Calculations on a surface Mo atom (bonded to O and 10 Mo, and to F of the adsorbate; 1.1 Å below the adsorbate-free surface's top heavy atom) beside intact adsorbed HF on Mo(110), with half a layer of O in threefold hollows (2×1) (coverage 0.89 per nm²) with r²SCAN on r²SCAN+rVV10 geometries (remark: at best metastable, as a reacted form is lower) yield a ground-state QTAIM charge of Mo of 0.41 e and a final-state Bader charge of Mo, including the core-hole charge of -0.01 e.